First-principles data

Compound, System, Theory, Remark, Binding energy (positive if bound) relative to interstitial F 5.5 Å into the amorphous HfO2 (Fermi level at the VBM of amorphous InGaZnO4) [eV], Binding energy (positive if bound) relative to interstitial F 5.5 Å into the amorphous HfO2 (Fermi level at mid-gap of amorphous InGaZnO4) [eV]
oxygen-vacancy–fluorine complex near the interface of an amorphous HfO2 film on amorphous InGaZnO4, 1.9 Å into the amorphous HfO2 from interface 1, DFT-r2SCAN, one site in one model; includes a wider rearrangement of the stack; a lower state of another sort isn't counted; a lower structure may be missing; not checked against measurements, 0.91, 0.91